First-principles data

At the rev-vdW-DF2 level, the elementary step Hf(CH3)* + H* -> Hf* + CH4* on the Si-terminated HfSi(210) surface (axes b < c < a) (remark: the saddle is only one stage's, and another may be higher; DFT didn't follow the whole path) shows a Hf-C distance in the transition state (breaking bond) of 2.27 Å, a C-H distance in the transition state (forming bond) of 1.48 Å, a magnitude of the transition state's imaginary frequency (rigid slab) of 1132 cm-1, a net Bader charge on the adsorbate in the transition state of 0.48 e and a zero-point correction to the forward barrier of -0.02 eV.